Calculated properties

| formula | symmetry | theory | arithmetic mean of the Voigt and Reuss shear moduli [GPa] | Young's modulus (Voigt–Reuss–Hill average) [GPa] | elastic modulus C11 [GPa] | elastic modulus C12 [GPa] | elastic modulus C13 [GPa] | elastic modulus C33 [GPa] |
|---|---|---|---|---|---|---|---|---|
| ScInSe2 | P-3m1, No. 164 | DFT (r2SCAN) | 21.32 | 55.07 | 78.57 | 25.23 | 25.04 | 88.83 |